- NaCN$_4$H$_3$O (space group Pmma), 2D slab, 2 monolayers: PET-MAD-S 1.6+D3(BJ) (machine-learned potential) cleavage energy E$_{cl}$ 0.88 J/m2
- Sb2SSe2 (space group R-3m), sheet, 1 layer: r2SCAN+D4 cleavage energy E$_{cl}$ 0.26 J/m2
- GaTeSiAs (space group P3m1), 2D slab, 1 layer thick: HSE06+D3 cleavage energy E$_{cl}$ 0.21 J/m2
- SrO4Cl2 (space group Ccce), sheet, 1 layer: rev-vdW-DF2 cleavage energy E$_{cl}$ 0.27 J/m2
- ordered MoSe$_{0.5}$Te$_{1.5}$ (space group Pm), 2D slab, 2 monolayers: rVV10 cleavage energy E$_{cl}$ 0.44 J/m2
- molybdenum(VI) dichloride dioxide (space group Pmc2$_1$), 2D slab, 1 layer thick: r2SCAN+rVV10 cleavage energy E$_{cl}$ 0.09 J/m2
- AlGaSeS (space group P3m1), 2D slab, 2 monolayers: rVV10 cleavage energy E$_{cl}$ 0.33 J/m2
- TaSn3S8 (space group C2/m), sheet, 1 layer: rVV10 cleavage energy E$_{cl}$ 0.36 J/m2
- Mo$_3$S$_5$Te (space group Cm), 2D slab, 1 layer thick: rVV10 cleavage energy E$_{cl}$ 0.45 J/m2
- GeSb$_2$Se$_4$ (space group R3m), 2D slab, 1 layer thick: r2SCAN+rVV10 cleavage energy E$_{cl}$ 0.34 J/m2
- vanadium(III) chloride (space group P$\bar{3}$1m), 2D slab, 2 monolayers: rVV10 cleavage energy E$_{cl}$ 0.29 J/m2
- Mo2SeS3 (space group Pm), sheet, 2 layers: r2SCAN+D3(BJ) cleavage energy E$_{cl}$ 0.47 J/m2